First-principles data

At the HSE06 level, an interstitial Au atom in GeAsSe (space group Pnna) (remark: this charge state isn't settled) shows a nearest-neighbour distance dNN of Au (neighbour: Se), charge -2 of 2.41 angstrom.
According to r2SCAN, a complex of Zn replacing In and Ti replacing In in bixbyite In2O3 (0 charge state, at the In site coordinated by 6 O (2.18 Å) and the one coordinated by 6 O (2.13–2.23 Å)) (remark: such values missed their lab check, which had only other elements) has an initial-state In 3d core-level shift ΔEB with respect to the perfect crystal for the atom at 2.8 Å from the defect centre of 0.09 eV, an initial-state In 3d core-level shift ΔEB with respect to the perfect crystal for the atom at 2.9 Å from the defect centre of 0.10 eV, an initial-state In 3d core-level shift ΔEB with respect to the perfect crystal for the atom at 3.8 Å from the defect centre of 0.00 eV, an initial-state In 3d core-level shift ΔEB with respect to the perfect crystal for the atom at 4.5 Å from the defect centre of -0.06 eV and an initial-state In 3d core-level shift ΔEB with respect to the perfect crystal for the atom at 5.4 Å from the defect centre of -0.09 eV.
According to r2SCAN, ZrB2 (space group P6/mmm) (AlB2-type structure, in tension along [10-10], other stresses relaxed) has a dilatation at 12.5% applied strain in tension of 7.3 %.
According to HSE06, interstitial O near the interface of SiO2 on Si0.5Ge0.5(001) strained to Si (0.8 Å into the Si0.5Ge0.5 from interface 2, bonded to 2 Si at charge 0, bonded to 2 Si at charge -2, Fermi level at the VBM of Si0.5Ge0.5, against O2 molecules) (remark: one site in one model; the defect moves or rebonds away from this site; its depth differs with its charge; not checked against measurements) has an E_f (q = -1) of -1.01 eV and an E_f (q = -2) of -0.30 eV.